Simulation summary

tetragonal spinel CuCr2O4, start: HSE06
functional: spin-polarised G₀W₀@HSE06
onset of empty d states above EC in HSE06-based G0W0: 0.00 eV

RbLiMnO2 (space group P-4m2), start: HSE06
functional: spin-polarised G₀W₀@HSE06
onset of empty d states above EC in HSE06-based G0W0: 3.38 eV

AgMnF6 (space group P-1)
functional: spin-polarised G₀W₀@HSE06
onset of empty d states above EC in HSE06-based G0W0: 0.00 eV

NiVF4 (space group Cmmm), start: HSE06
functional: spin-polarised G₀W₀@HSE06
onset of empty d states above EC in HSE06-based G0W0: 0.20 eV

α-FeF3
functional: spin-polarised G₀W₀@HSE06
onset of empty d states above EC in HSE06-based G0W0: 0.00 eV

CdVF4 (space group P21/c), start: HSE06
functional: spin-polarised G₀W₀@HSE06
onset of empty d states above EC in HSE06-based G0W0: 3.98 eV

ZnMn2OF4 (space group Imm2), start: HSE06
functional: spin-polarised G₀W₀@HSE06
onset of empty d states above EC in HSE06-based G0W0: 3.01 eV

FeF2 (space group I-42d), start: HSE06
functional: spin-polarised G₀W₀@HSE06
onset of empty d states above EC in HSE06-based G0W0: 1.74 eV

CrO (space group C2), start: HSE06
functional: spin-polarised G₀W₀@HSE06
onset of empty d states above EC in HSE06-based G0W0: 0.00 eV

CoFe2TiO6 (space group R3), start: HSE06
functional: spin-polarised G₀W₀@HSE06
onset of empty d states above EC in HSE06-based G0W0: 0.00 eV

Ni6SiO8 (space group Fm-3m), start: HSE06
functional: spin-polarised G₀W₀@HSE06
onset of empty d states above EC in HSE06-based G0W0: 0.14 eV

CrF2 (space group P21/c)
functional: spin-polarised G₀W₀@HSE06
onset of empty d states above EC in HSE06-based G0W0: 1.09 eV